According to BEEF-vdW, Al9Rh3Y2 (Cmcm) has a mean atomic volume of 16.9 Å³/atom.

According to HSE06+D3, Zr3Pd3Sb4 (I-43d) has a mean atomic volume of 19.6 Å³/atom.

At the r2SCAN+rVV10 level, MoAl31Bi16P16 (C2) shows a mean atomic volume of 25.4 Å³/atom.

According to r2SCAN meta-GGA, In2Ca3O6 (Pbam) has a mean atomic volume of 13.3 Å³/atom.

According to r2SCAN meta-GGA, CaLa2Bi2 (P4/mbm) has a mean atomic volume of 34.3 Å³/atom.

According to r2SCAN meta-GGA, Hf5Ge3B (P6_3/mcm) (non-spin-polarized) has a mean atomic volume of 17.2 Å³/atom.

At the r2SCAN+rVV10 level, CdLi2Ge (Fm-3m) shows a mean atomic volume of 16.0 Å³/atom.

According to vdW-DF-cx, Sb4O16NP3 (Cm) has a mean atomic volume of 13.8 Å³/atom.